Calculated properties

DFT-HSE06 predicts that Pt₂AgB(112̄0) surface (space group R3m) (6.0 Å slab) (remark: doubtful) has an electronic DOS in a window of about ±0.2 eV centered on the Fermi energy of 0.196 states/eV per atom.
DFT-PBEsol gives Y₃Rh₂NiIn₃(101̄0) surface (space group P6̄2m) (6.4 Å slab) an electronic DOS in a window of about ±0.2 eV centered on the Fermi energy of 0.649 states/eV per atom.